{"formula": "amorphous-phase InGaZnO4", "case": "O atom (of a hydroxyl; neighbours Zn at 2.00 Å (which has 4 O), In at 2.17 Å (5 O); H at 0.970 Å; 0.97 Å from the defect) at interstitial H (charge +1; as a hydroxyl; nearest metals Zn at 2.4 Å, Ga at 2.5 Å, In at 2.8 Å, In at 2.9 Å and Zn at 2.9 Å)", "xc": "LAK ΔSCF on r2SCAN geometries", "remark": "a learned potential made the glass; includes a lasting rearrangement of the glass; without the cell's charged background, about 0.2 eV higher per unit of positive charge", "O 1s binding energy relative to the average for oxygen in the defect-free film [eV]": 1.48}